| formula | symmetry | theory | remark | result | observed |
|---|---|---|---|---|---|
| hcp rhodium | - | DFT (r2SCAN) | metallic, and in good metals electrons carry most of the heat | electronic thermal conductivity LσT at room temperature (Wiedemann–Franz) 79 W/(m·K); bulk/shear modulus ratio 2.54; speed of longitudinal sound waves 5.88 km s⁻¹; transverse acoustic velocity 2.99 km s⁻¹; Debye sound velocity v_D 3.35 km s⁻¹; Debye temperature T_D 416 K; glass limit of κ_lat 1.1 W/(m·K) | Rh (Fm-3m): transverse speed of sound 3465 m/s (polycrystal, 293 K); Rh (fcc, Fm-3m): longitudinal speed of sound 6194 m/s; Rh (phase not stated): Debye temperature 480 K (low temperature limit) |
| monoclinic Y₂Ag₃GeTe₆ | #12 | r2SCAN+rVV10 | - | ρ × λ (worst axis) 107 ×10⁻¹⁶ Ω m² | - |
| hexagonal Hf₃PdCu₂Al₃ | #189 | DFT (r2SCAN) | - | average atomic basin volume of hafnium from Bader analysis 15.0 Å^3; average atomic basin volume of palladium from Bader analysis 28.4 Å^3; average atomic basin volume of copper from Bader analysis 22.4 Å^3; average atomic basin volume of aluminum from Bader analysis 10.1 Å^3 | - |
| orthorhombic RbBi(SCN)₄ | #18 | r2SCAN shifted to the HSE06 gap+SOC | - | refractive index n along [100] at λ = 589 nm 2.02; index of refraction along b at a wavelength of 589 nm 2.49; refractive index at 589 nm for light polarized along c 2.33 | - |